We ran r2SCAN on rhombohedral ScHfZr2 (R3m, rhombohedral) and found that its ρλ figure of merit along the worst transport axis is 25.2 ×10⁻¹⁶ Ω m² and its degree of spin polarization of the current is 9 %.

We ran r2SCAN on SrCa2PdPt6B2 (R-3m) and found that its ρλ figure of merit along the worst transport axis is 38.5 ×10⁻¹⁶ Ω m².

When orthorhombic Ca2Rh2In (Immm, orthorhombic) is calculated with r2SCAN, the ρλ figure of merit along the worst transport axis is 27.5 ×10⁻¹⁶ Ω m².

When rhombohedral La2IrTe (R3m, rhombohedral) is calculated with r2SCAN+rVV10, the ρλ figure of merit along the worst transport axis is 23.9 ×10⁻¹⁶ Ω m².

We ran r2SCAN on orthorhombic La2AuSn3 (Fmmm, orthorhombic) and found that its ρλ figure of merit along the worst transport axis is 37.8 ×10⁻¹⁶ Ω m².

When monoclinic Ba2CuGa2 (C2/m, monoclinic) is calculated with r2SCAN, the ρλ figure of merit along the worst transport axis is 33.8 ×10⁻¹⁶ Ω m².

When Sr3Cu4Ag2 (C2/m) is calculated with r2SCAN, the ρλ figure of merit along the worst transport axis is 23.9 ×10⁻¹⁶ Ω m².

We ran r2SCAN on monoclinic Ti5VC4 (C2/m, monoclinic) and found that its ρλ figure of merit along the worst transport axis is 23.7 ×10⁻¹⁶ Ω m².